HSE06 gives monoclinic HfS3 (P21/m, no. 11) a calculated electronic band gap of 2.0 eV. In the lab, HfS3 (P21/m) shows an optical gap of 2.8 eV (ZrSe3 type, optical absorption).
PBE gives the Si–CH2–Si dimer bearing H2N on the left Si atom and CH3 on the right a strain and steric energy of 0.93 eV per dimer and an ionisation energy I of 3.71 eV.